DFT results

NiCoSi2 (P21, no. 4), pair: Co Ni | a learned potential | minimum ΔE_swap for one atom pair (MLIP energies and geometries, no DFT relaxation): -0.01 eV | E(lowest other ordering) − E(crystal) from an ML potential (ML-relaxed cells without DFT relaxation, smallest cells only unless clearly negative in another): -3 meV/atom